Calculated properties

Pt3S3Se2Te (No. 156) / r²SCAN+D3(BJ) (remark: doubtful: it includes the strain energy of another functional's geometry) / E_f 0.0 eV per atom
Zr4Ta4TeSe3 (I4mm) / BEEF-vdW / E_f -0.7 eV per atom